DFT results

Formula & System & Method & Remark & Result \\
\hline
an O vacancy in amorphous In-Zn oxide (In:Zn = 5:1) & 174-atom sample no. 3 & HSE06 (relaxed in HSE06) + transition-state theory with r2SCAN prefactors & a learned potential made the glass; not checked against measurements; corrected for the glass's own relaxation & common logarithm of the defect's diffusion coefficient in cm² s⁻¹, charge state +2, 100 °C -19.1; common logarithm of the defect's diffusion coefficient in cm² s⁻¹, charge state +2, 200 °C -15.2; common logarithm of the defect's diffusion coefficient in cm² s⁻¹, charge state +2, 300 °C -12.6; common logarithm of the defect's diffusion coefficient in cm² s⁻¹, charge state +2, 400 °C -10.8 \\
interstitial H in amorphous InGaZnO$_{4}$ (cooling rate of 270 × 10¹² K/s) & 168-atom sample no. 6 & HSE06 + transition-state theory with r2SCAN prefactors & a learned potential made the glass; the activation energy is too high, to judge by measurements & log10 of the defect diffusion coefficient in cm²/s at 300 °C, with the Fermi level at the CBM and trapping at charge -1 -13.4 \\
interstitial H in amorphous In-Ga-Zn oxide (In:Ga:Zn = 1:1:2) & 162-atom sample no. 8 & HSE06 + transition-state theory with r2SCAN prefactors & a learned potential made the glass; the activation energy is too high, to judge by measurements & log10 of the defect diffusion coefficient in cm²/s at 100 °C, with the Fermi level at the CBM and trapping at charge -1 -16.3; log10 of the defect diffusion coefficient in cm²/s at 200 °C, with the Fermi level at the CBM and trapping at charge -1 -13.2; log10 of the defect diffusion coefficient in cm²/s at 300 °C, with the Fermi level at the CBM and trapping at charge -1 -11.3; log10 of the defect diffusion coefficient in cm²/s at 400 °C, with the Fermi level at the CBM and trapping at charge -1 -9.9 \\
H at an interstitial site in amorphous In-Zn oxide (In:Zn = 1:5 at. ratio) & 150-atom sample no. 1 & r2SCAN + transition-state theory & a learned potential made the glass; the activation energy is too high, to judge by measurements & common logarithm of the defect's diffusion coefficient in cm² s⁻¹, charge state +1, 100 °C -16.7; common logarithm of the defect's diffusion coefficient in cm² s⁻¹, charge state +1, 200 °C -13.4; common logarithm of the defect's diffusion coefficient in cm² s⁻¹, charge state +1, 300 °C -11.2; common logarithm of the defect's diffusion coefficient in cm² s⁻¹, charge state +1, 400 °C -9.7 \\
an O vacancy in amorphous In-Zn oxide (In:Zn = 1:3) & mean over samples & HSE06 + transition-state theory with r2SCAN prefactors & a learned potential made the glass; not checked against measurements & log10 of the defect diffusion coefficient in cm²/s at 100 °C, with the Fermi level at the CBM and trapping at charge 0 -18.5; log10 of the defect diffusion coefficient in cm²/s at 200 °C, with the Fermi level at the CBM and trapping at charge 0 -14.8; log10 of the defect diffusion coefficient in cm²/s at 300 °C, with the Fermi level at the CBM and trapping at charge 0 -12.5; log10 of the defect diffusion coefficient in cm²/s at 400 °C, with the Fermi level at the CBM and trapping at charge 0 -10.8 \\
an O vacancy in amorphous Ga2O3 & 180-atom sample no. 5 & DD-PBE0 + transition-state theory with r2SCAN prefactors & a learned potential made the glass; not checked against measurements & log10 of the defect diffusion coefficient in cm²/s at 100 °C, with the Fermi level at the CBM and trapping at charge 0 -49.2; log10 of the defect diffusion coefficient in cm²/s at 200 °C, with the Fermi level at the CBM and trapping at charge 0 -38.8; log10 of the defect diffusion coefficient in cm²/s at 300 °C, with the Fermi level at the CBM and trapping at charge 0 -32.1; log10 of the defect diffusion coefficient in cm²/s at 400 °C, with the Fermi level at the CBM and trapping at charge 0 -27.4 \\
O-site vacancy in 3:1 In:Ga amorphous oxide (cation atomic ratio) & 180-atom sample no. 3 & DD-PBE0 + transition-state theory with r2SCAN prefactors & a learned potential made the glass; not checked against measurements & common logarithm of the defect's diffusion coefficient in cm² s⁻¹, charge state +2, 100 °C -18.5; common logarithm of the defect's diffusion coefficient in cm² s⁻¹, charge state +2, 200 °C -14.9; common logarithm of the defect's diffusion coefficient in cm² s⁻¹, charge state +2, 300 °C -12.5; common logarithm of the defect's diffusion coefficient in cm² s⁻¹, charge state +2, 400 °C -10.9 \\
H_i defect in amorphous In-Ga-Zn oxide, cation ratio In:Ga:Zn = 2:3:1 & 174-atom sample no. 3 & DD-PBE0 + transition-state theory with r2SCAN prefactors & a learned potential made the glass; the activation energy is too high, to judge by measurements & log10 of the defect diffusion coefficient in cm²/s at 100 °C, with the Fermi level at the CBM and trapping at charge -1 -18.2; log10 of the defect diffusion coefficient in cm²/s at 200 °C, with the Fermi level at the CBM and trapping at charge -1 -14.5; log10 of the defect diffusion coefficient in cm²/s at 300 °C, with the Fermi level at the CBM and trapping at charge -1 -12.1; log10 of the defect diffusion coefficient in cm²/s at 400 °C, with the Fermi level at the CBM and trapping at charge -1 -10.5 \\
O-site vacancy in 1:2 Ga:Zn amorphous oxide (cation atomic ratio) & 156-atom sample no. 5 & HSE06 + transition-state theory with r2SCAN prefactors & a learned potential made the glass; not checked against measurements & log10 of the defect diffusion coefficient in cm²/s at 100 °C, with the Fermi level at the CBM and trapping at charge 0 -26.1; log10 of the defect diffusion coefficient in cm²/s at 200 °C, with the Fermi level at the CBM and trapping at charge 0 -20.5; log10 of the defect diffusion coefficient in cm²/s at 300 °C, with the Fermi level at the CBM and trapping at charge 0 -16.8; log10 of the defect diffusion coefficient in cm²/s at 400 °C, with the Fermi level at the CBM and trapping at charge 0 -14.2 \\
interstitial H in amorphous In-Ga-Zn oxide (In:Ga:Zn = 10:1:1) & 177-atom sample no. 4 & HISS + transition-state theory with r2SCAN prefactors & a learned potential made the glass; the activation energy is too high, to judge by measurements & common logarithm of the defect's diffusion coefficient in cm² s⁻¹, charge state +1, 100 °C -23.1; common logarithm of the defect's diffusion coefficient in cm² s⁻¹, charge state +1, 200 °C -18.7; common logarithm of the defect's diffusion coefficient in cm² s⁻¹, charge state +1, 300 °C -15.9; common logarithm of the defect's diffusion coefficient in cm² s⁻¹, charge state +1, 400 °C -13.8 \\
V_O in amorphous In-Ga-Zn-O (In:Ga:Zn = 1:1:4 at. ratio) & 156-atom sample no. 3 & HISS + transition-state theory with r2SCAN prefactors & a learned potential made the glass; not checked against measurements; the highest saddle's energy is only estimated & common logarithm of the defect's diffusion coefficient in cm² s⁻¹, charge state +2, 100 °C -23.6; common logarithm of the defect's diffusion coefficient in cm² s⁻¹, charge state +2, 200 °C -18.9; common logarithm of the defect's diffusion coefficient in cm² s⁻¹, charge state +2, 300 °C -15.8; common logarithm of the defect's diffusion coefficient in cm² s⁻¹, charge state +2, 400 °C -13.7 \\
V_O in amorphous In-Ga-Zn-O (In:Ga:Zn = 2:1:2 at. ratio) & 161-atom sample no. 6 & HSE06 + transition-state theory with r2SCAN prefactors & a learned potential made the glass; not checked against measurements; the highest saddle's energy is only estimated; corrected for the glass's own relaxation & common logarithm of the defect's diffusion coefficient in cm² s⁻¹, charge state +2, 100 °C -24.0; common logarithm of the defect's diffusion coefficient in cm² s⁻¹, charge state +2, 200 °C -19.3; common logarithm of the defect's diffusion coefficient in cm² s⁻¹, charge state +2, 300 °C -16.3; common logarithm of the defect's diffusion coefficient in cm² s⁻¹, charge state +2, 400 °C -14.2 \\